Simulation summary

## hexagonal Ni3Sn, +2.4% [1-100] uniaxial strain, lateral dimensions fixed
vdW-DF-cx results
DOS within ~0.2 eV of EF: 0.622 states/eV per atom

## Sc2SeTe (P63/mmc)
r2SCAN+rVV10 results
DOS within ~0.2 eV of EF: 0.563 states/eV per atom

## monoclinic TiW2NbC2 (titanium tungsten niobium carbide) (Pm)
DFT-PBEsol results
DOS within ~0.2 eV of EF: 0.360 states/eV per atom
polycrystalline shear modulus in the Voigt-Reuss-Hill approximation: 148.5 GPa
modulus of elasticity (Hill average): 375.5 GPa
unscreened plasma energy averaged over polarisation directions: 4.006 eV
ρ0λ averaged over transport directions: 15.08 10⁻¹⁶ Ω m²
Poisson's ratio (Hill): 0.265

## Zn2Si (Fm-3m)
DFT-PBEsol results
DOS within ~0.2 eV of EF: 0.219 states/eV per atom
⟨vF⟩: 10.03 10⁵ m/s

## tetragonal V-Co compound V2Co3 (I4/mmm)
LDA (VWN) results
DOS within ~0.2 eV of EF: 1.048 states/eV per atom
spin polarisation near the Fermi level: -19.07 %
largest single-site spin moment (m_max): 1.083 Bohr magnetons

## orthorhombic C2 Si1 Ti1 W2 (Amm2)
HSEsol+SOC results
DOS within ~0.2 eV of EF: 0.407 states/eV per atom

## orthorhombic ruthenium diboride, biaxially strained by +0.5% in the (010) plane
MGGAC results
DOS within ~0.2 eV of EF: 0.182 states/eV per atom

## rhombohedral Ta3Sb2 (tantalum antimonide) (R-3m), at the lattice parameters of Sc3Sb2
DFT-HSE06 results
DOS within ~0.2 eV of EF: 0.403 states/eV per atom